[rev-vdW-DF2//r2SCAN+rVV10] H-terminated Ge(111) (one H per surface Ge atom), etch step (*Ge)SiHCl2 + H2O(g) → *GeH + SiHCl2(OH)(g) (H2O breaking the last Si-Ge back bond), lateral cell size: 1.25 nm² (remark: r2SCAN+rVV10 missed its lab check on barriers): reaction barrier measured from the adsorbed initial state = 1.20 eV, transition-state energy minus the sum of the isolated reactant energies = 1.02 eV, activation energy of the reverse reaction starting from the adsorbed products = 1.71 eV, max(E_later − E_earlier) over all pairs of states on the reaction pathway, desorption included = 1.20 eV
[RPBE at r2SCAN's lattice] wurtzite AlN in P63mc, no. 186, Ti-O pair (TiAl–ON), C1 geometry, q = -1: interatomic distance d_O–Al from the defect O, averaged over 2 adjacent Al atoms = 1.837 Å